DFT results

Formula & System & Functional & Remark & Result \\
\hline
methylated a-SiO$_2$ representing SiOCH, with surface densities of 2.8 nm⁻² for Si-CH$_3$ and 1.4 nm⁻² for OH & reaction O-H* + Ni(dmap)2 → O-Ni(dmap)* + Hdmap (Ni(dmap)2 = bis(1-dimethylamino-2-propoxo)nickel), 1.45 nm² of surface per supercell & r2SCAN+rVV10 & one patch of a glass that a learned potential made; the slab may have a lower form & H–O separation at the saddle point for the bond that forms 1.24 Å; Ni–O separation at the saddle point for the bond that forms 2.69 Å; d$_{TS}$(O–H) of the bond cleaved in the reaction 1.17 Å; d$_{TS}$(Ni–O) of the bond cleaved in the reaction 1.98 Å; d$_{TS}$(Ni–N) of the bond cleaved in the reaction 2.08 Å; lower bound on the saddle-point imaginary frequency 278 1/cm \\
amorphous MoO3 with 4.1 OH per nm² (a model of molybdenum's native oxide), carrying the product of MoOCl4 → MoOCl3* + Cl* & reaction MoOCl3* + H2 → MoHCl3(OH)*, 1.46 nm² of surface per supercell & r2SCAN+rVV10 & one patch of a glass that a learned potential made; the precursor's own reaction is doubtful & H–O separation at the saddle point for the bond that forms 1.26 Å; Mo–H separation at the saddle point for the bond that forms 1.79 Å; H-H distance at the transition state, for a bond that the reaction breaks 1.03 Å; lower bound on the saddle-point imaginary frequency 1635 1/cm \\
amorphous WO$_3$ slab with a surface OH density of 4.1 per nm², modeling the native oxide on tungsten & reaction C6H11O* + H* → C6H12O at a full inhibitor layer of 3-hexyne (bound by hexyne + H* → C6H11*; 2.7 per nm²), 1.46 nm² of surface per supercell & r2SCAN+rVV10 & one patch of a glass that a learned potential made & H–O separation at the saddle point for the bond that forms 1.28 Å; d$_{TS}$(O–H) of the bond cleaved in the reaction 1.23 Å; d$_{TS}$(O–W) of the bond cleaved in the reaction 2.26 Å; lower bound on the saddle-point imaginary frequency 1184 1/cm; zero-point energy (ZPE) correction to the activation barrier -0.13 eV \\
pristine W(110) & reaction C4H11O3Si* + H2 → Si(nBu)(OH)3 + H* at a full inhibitor layer of butyltrihydroxysilane (bound by Si(nBu)(OH)3 → SiC4H11O3* + ½ H2; 5.4 per nm²), 1.48 nm² of surface per supercell & r2SCAN+rVV10 & - & H–O separation at the saddle point for the bond that forms 1.21 Å; H-H distance at the transition state, for a bond that the reaction breaks 1.87 Å; d$_{TS}$(Si–W) of the bond cleaved in the reaction 3.25 Å; smallest of the 3 scissile oxygen–tungsten bond distances at the transition state 2.23 Å; longest oxygen–tungsten distance in the transition state among the 3 such bonds broken in the reaction 2.79 Å; lower bound on the saddle-point imaginary frequency 1036 1/cm \\
amorphous HfO2 with 6.7 OH per nm² & reaction C11H19O2* + H2O → Hthd + OH* at a full inhibitor layer of 2,2,6,6-tetramethyl-3,5-heptanedione (enol) (bound by Hthd + OH* → C11H19O2* + H2O; 1.7 per nm²), 1.19 nm² cell & r2SCAN+rVV10 & crowded by its periodic images; one patch of a glass that a learned potential made & H–O separation at the saddle point for the bond that forms 0.98 Å; O–Hf separation at the saddle point for the bond that forms 2.26 Å; d$_{TS}$(O–H) of the bond cleaved in the reaction 2.19 Å; shorter of the two scissile oxygen–hafnium bond distances at the transition state 2.32 Å; oxygen–hafnium distance in the transition state for the longer of the two such bonds broken in the reaction 2.49 Å; lower bound on the saddle-point imaginary frequency 199 1/cm \\
Si$_{0.5}$Ge$_{0.5}$(100) with Si-OH and Ge-H on every dimer, zigzagging between the two sides of the row & reaction O-H* + MoO2Cl2 → O-MoOCl2(OH)*, 1.22 nm² of surface per supercell & r2SCAN+rVV10 & one random arrangement of the alloy & H–O separation at the saddle point for the bond that forms 1.21 Å; Mo–O separation at the saddle point for the bond that forms 2.21 Å; d$_{TS}$(O–H) of the bond cleaved in the reaction 1.24 Å; lower bound on the saddle-point imaginary frequency 1526 1/cm \\